DFT results

formula, symmetry, case, functional, energy difference ΔE with respect to the unstrained lattice [meV atom⁻¹], average of the two in-plane principal stresses (tension taken as positive) [GPa]
AgLaNCl, #160, +3% biaxial strain in the (0001) plane, DFT (PBEsol), 14.27, 3.880